Computed values

DFT (PBEsol) gives Ti2NbGe6 [C222, No. 21] (-2% biaxial strain in the (010) plane) an average DOS within approximately ±0.2 eV of the Fermi level of 0.334 states/eV per atom. PBE0@PBE gives KH2PO3S [Cm] (-0.5% biaxial strain in the (010) plane) a computed bandgap energy of 6.78 eV. LCBOP (force field) gives a freestanding sheet of C (+2.4% uniaxial strain in its plane, at right angles to a shortest lattice vector) a strain energy per atom of 14.13 meV atom⁻¹ and an in-plane uniaxial stress (+ tensile, − compressive) of 7.084 N/m. PBE+D3(BJ) predicts that Sn2Pt3S2Se8 [P-3m1, No. 164] has an average DOS within approximately ±0.4 eV of the Fermi level of 0.201 states/eV per atom. DFT (r2SCAN) gives Na3V6N11 [P4bm] (-3% uniaxial strain along [100]) a me* of 1.87 m_0. GW (G0W0@PBE) predicts that CaO has a computed minimum direct band gap of 6.391 eV. In the lab, it shows a smallest direct gap of 6.88 eV (NaCl type, single crystal, 2 K, direct gap at X point). DFT (LDA) gives AlS [P63mc] (on the lattice of GaS) a me* of 0.51 m_0. PET-OMat-S (machine-learned potential) gives B8 AlP (-0.5% biaxial strain in the (0001) plane) (remark: without LO-TO splitting) a highest phonon wavenumber at q = 0 (without LO–TO splitting) of 392 cm-1.